Calculated properties

- MoSn$_{4}$Ti in I4/mcm: r2SCAN meta-GGA average volume per atom 21.7 Å3/atom
- BaPd2Bi2 in I4/mmm: r2SCAN+rVV10 barium electric field gradient (V$_{zz}$) -3.03 ×10²¹ V/m², asymmetry parameter η of the Ba EFG tensor 0.00, size of the Ba NMR quadrupolar coupling C$_{Q}$ 17.3 MHz, highest-frequency Ba NQR line 8.65 MHz, palladium electric field gradient (V$_{zz}$) 0.87 ×10²¹ V/m², asymmetry parameter η of the Pd EFG tensor 0.00